Calculated properties

Within DFT-r2SCAN, Hf4CN3 (Pm-3m) (remark: doubtful: it includes the strain energy of another functional's geometry) is found to have a mixing energy relative to HfC and HfN in the Fm-3m structure of -46.07 meV/atom.